Compound  Symmetry  System  Theory  Remark  Magnetic moment [μB per atom]
Br2Cl4Cs2Ru  I4/mmm, tetragonal  -  AM05  -  0.2
Co5Fe2Si(100) slab  Pbam, orthorhombic  d_slab = 7.2 Å  r²SCAN  -  1.8
Ti2V4W3(10-11) slab  P-3m1, trigonal  d_slab = 10.2 Å  GGA-PBEsol  -  0.2
Mn3Nb2Ti(110) slab  P4/mmm, tetragonal  d_slab = 8.5 Å  GGA-PBEsol  -  0.4
GdTe3  Cmcm, orthorhombic  2D sheet, 1-layer  rVV10  -  1.7
BaCoMnP2  -  slab cut parallel to the (100) plane, thickness ~8 Å, Ni replacing the outermost Mn atoms  r²SCAN  doubtful  0.2
Fe3Pt4Ti2(001) slab  C2/m, monoclinic  d_slab = 15.3 Å  HISS  -  1.1
CoCu4Pt5(110) slab  P4/mmm, tetragonal  d_slab = 7.7 Å  GGA-PBEsol  -  0.3
Co2Cu5(11-20) slab  R-3m, rhombohedral  d_slab = 5.0 Å  GGA-PBEsol  -  0.5
Fe3PdPt2(110) slab  P4/mmm, tetragonal  d_slab = 7.6 Å  PBEsol+SOC  -  1.7
CrGaInO6Sc  R3, rhombohedral  -  AK13  -  0.3
CoCu(11-20) slab  R-3m, rhombohedral  d_slab = 7.4 Å  r²SCAN  -  0.9